Simulation summary

[r2SCAN+rVV10] clean Co(0001), surface Co atom (bonded to 9 Co, and to Ru of the adsorbate; 0.1 Å below the adsorbate-free surface's top heavy atom) beside the adsorbed product of the step Ru(dmbd)(CO)3 → Ru(dmbd)(CO)2* + CO* (dmbd = 2,3-dimethylbutadiene), coverage 1.19 per nm² (remark: the product may have lower forms): shortest bond length Co-Co = 2.34 Å, longest bond length Co-Co = 2.64 Å, bond length Co-Ru (to the adsorbate) = 2.46 Å